{"formula": "Mn_6 on clean InP(110)", "case": "lowest form found, unreacted with the surface", "xc": "HSE06+D3(BJ)//r2SCAN+rVV10", "remark": "the same calculation in r2SCAN+rVV10 missed its lab check; includes a change of depth between the clusters; a larger cell may hold a lower, longer shape; rests on an intact structure that is metastable against reacting with the surface; the program warned about an electronic state; the flat form isn't level", "energy to split into adsorbed clusters of 4 and 2 atoms [eV]": -0.18}